Calculated properties

When adsorbed SiFI₃ on Si/Ti-terminated Ti₅Si₃(0001) is calculated with optB88-vdW//rev-vdW-DF2 (remark: the same calculation in rev-vdW-DF2 missed its lab check; some starts fell apart, so it may be short-lived), the adsorption energy E_ads (negative = bound) is -2.00 eV and the ΔE_form (ref. HF(g), SiH₄(g), HI(g), H₂(g)) is -5.28 eV.

When the etch step (*N)SiF3 + HF(g) → *NH + SiF4(g) (HF breaking the last Si-N back bond; once the site has reacted with 2 HF) on OH/NH-terminated β-Si₃N₄(0001) (6.0 OH/nm², 6.0 NH/nm²) (in-plane cell area of 1.50 nm²) is calculated with RPBE//r2SCAN+rVV10 (remark: r2SCAN+rVV10 missed its lab check on barriers; a higher saddle may lie on the way; the reference surface relaxed to a lower form; the surface is metastable, as it has a lower form), the activation energy from the adsorbed state is 1.18 eV, the barrier height relative to the separated reactants is 0.82 eV and the reverse barrier from the adsorbed products is 1.80 eV.